Computed values

Q: What does MACE-MPA-0 (machine-learned potential) give for trigonal Au₂CrO₄Sc (P-3m1, trigonal)?
A: The compression modulus is 129 GPa.

As measured, GaAs0.5Sb0.5 (alloy, F-43m) has a band gap of 0.81 eV.
Task: estimate the HSE06 result for orthorhombic ordered GaAs₀.₅Sb₀.₅ (Pmm2, orthorhombic) (remark: doubtful: the step to a band edge, which was taken from another method's bands, may not hold here).
Answer: calculated band gap 0.0 eV